Computed values

We ran HSE06-D3(BJ)//r2SCAN+rVV10 on the etch step (*Si)3SiF + NF3(g) → (*Si)2SiF2 + *Si(NF2) (NF3 breaking the Si-Si back bond) on Si(111) terminated with one F per outermost Si atom (simulation cell with a 1.15 nm² cross-section parallel to the surface) (remark: not checked against measurements) and found that its initial-state adsorption energy E_ads (negative values indicate binding) is -0.10 eV and its reaction energy from the separated reactants to the product, at the best site found is -0.86 eV. We ran HSE06-D3(BJ)//r2SCAN+rVV10 with a CCSD(T) cluster correction on the reaction O-ZnCl* + H2O → O-Zn(OH)* + HCl (co-reactant's ligand exchange; following O-H* + ZnCl2 → O-ZnCl* + HCl; the grafted Zn is bonded to one O and one OH of the surface) on SiO2(101) (α-cristobalite, 4.9 single silanols/nm²) (calculated in a cell of 1.63 square nanometers) (remark: not checked against measurements) and found that its initial-state adsorption energy ΔE_ads (negative if energetically favourable) is -1.06 eV, its E_rxn (non-interacting reactants to non-interacting products) is 0.88 eV, its reaction energy from isolated reactants to adsorbed products (before desorption) is 0.50 eV and its energy cost of releasing the product molecule from the surface into the gas phase is 0.38 eV. We ran RPBE//r2SCAN+rVV10 on the reaction ZnEt2 → ZnEt* + Et* (dissociative adsorption) on uncovered Ge(100)-p(2×2) with buckled surface dimers (cell cross-section 1.28 nm² parallel to the surface) (remark: not checked against measurements) and found that its binding energy before reaction (negative if bound) is 0.42 eV, its E_rxn (product vs. separated reactants) is -1.01 eV and its reaction energy at the most stable site found, from separated reactants to product is -1.09 eV. We ran RPBE//r2SCAN+rVV10 on the etch step (*N)SiF3 + H2O(g) → *NH + SiF3(OH)(g) (H2O breaking the last Si-N back bond; once the site has reacted with 2 HF) on F/NH-terminated β-Si3N4(0001) (6.0 F/nm², 6.0 NH/nm²) (computational cell spanning 1.50 nm² in the surface plane) (remark: not checked against measurements) and found that its binding energy of the reactant to the surface (negative if bound) is -0.11 eV, its E_rxn (non-interacting products minus non-interacting reactants) is -0.99 eV, its reaction energy from separated reactants to adsorbed products is -0.79 eV and its energy required to desorb the volatile reaction product is -0.20 eV.